[HSE] KAgF3 (Pnma): formation energy = -1.90 eV/atom
[r²SCAN with spin-orbit coupling] NaLiCa4Sb2O2 (I4/mmm): band gap with spin-orbit coupling in r2SCAN = 0.72 eV